1. NiCs₂Cl₅ (space group I4mm), (100) slab, 7.2 Å thin film: DFT-PBEsol surface formation energy 0.12 J m-2
2. RhBa₃ (space group Cmcm), (110) slab, 12.2 Å thin film: DFT (r2SCAN) surface formation energy 0.49 J m-2
3. Hg₂SeTe (space group Pmn2₁), (100) slab, 9.0 Å thin film: HSE12 (remark: doubtful: it includes the strain energy of another functional's geometry) surface formation energy 0.12 J m-2
4. Sn₃Mg₆Ba₂ (space group P-62m), (10-10) slab, 15.1 Å thin film: SevenNet-l3i5 (machine-learned potential) surface formation energy 0.44 J m-2